Computed values

According to DFT (PBEsol), Ag2NiGaF8 [Cmmm] has an isotropic aggregate V_P of 4.136 km/s, a transverse elastic wave velocity in the polycrystal of 1.584 km/s and an elastic Debye temperature θ_D of 225.1 K. According to DFT (r2SCAN), lanthanum incorporated on the barium sublattice (La_Ba) in orthorhombic BaCd2 [Imma, orthorhombic] (1/8 substitution) has a near-Fermi-level density of states (DOS, window half-width ≈ 0.4 eV) of 0.766 states/eV per atom. At the hybrid DFT (HSE06) level, Nb substituting for Ta in ScTa2Fe9 [C2/m] (1 in 6) (remark: doubtful) shows a substitutional energy of 0.09 eV. According to r²SCAN+D3(BJ), orthorhombic Y2Rh2Zn [Immm, orthorhombic] has a V/N of 19.5 Å3/atom.